First-principles data

Compound	Space group	System	Functional	Remark	ω$_{max}$(Γ) [1/cm]
FeCoNi	Pnma	-	DFT (PBEsol)	without LO-TO splitting	295
Pb$_{2}$TaO$_{4}$	I4/mmm	-	DFT (PBEsol)	without LO-TO splitting	582
NbMnNiAl	F-43m	-	DFT (PBEsol)	without LO-TO splitting	319
C$_{7}$H$_{10}$O$_{5}$	P2$_{1}$	pressure: 0.5 GPa	PET-MAD-S 1.6+D3(BJ) (machine-learned potential)	without LO-TO splitting	3328
SrPdCuZn	R3m	-	MACE-MPA-0 (machine-learned potential)	without LO-TO splitting	184
Au$_{6}$NiBi	P4/mmm	-	hybrid DFT (HSE06)	without LO-TO splitting	154
TaRuCo$_{2}$	I4/mmm	-	PET-OMat-S (machine-learned potential)	without LO-TO splitting	235
La$_{3}$Y$_{2}$AlO$_{9}$	P3m1	-	MACE-MPA-0+D3(BJ) (machine-learned potential)	without LO-TO splitting	644